LDA predicts that an arsenic dopant on an antimony site (As_Sb) (3-fold site) in InSb₂Se₃ (P3̄m1, no. 164) (1 out of 12) (remark: doubtful: it includes the strain energy of another functional's geometry) has a ΔE_sub of -0.06 eV.
HSE06 predicts that the (010) surface of Ga3NP2 (Imm2) (16.4 Å film) has a calculated band gap of 1.14 eV.
PBEsol gives Ir₉FeSn₈ intermetallic (C2/m, no. 12) (near pair) a minimum Fe–Fe separation of 3.361 Å.
r²SCAN gives the (101̄0) face of Ca₃ZnAl₃Sn₂ intermetallic (P6̄2m, no. 189) (slab thickness = 6.3 Å) a ⟨dNN⟩ of 2.879 Å, a vertical distance between the film's topmost and bottommost nuclei of 5.253 Å and a shortest nearest-neighbor distance of 2.725 Å.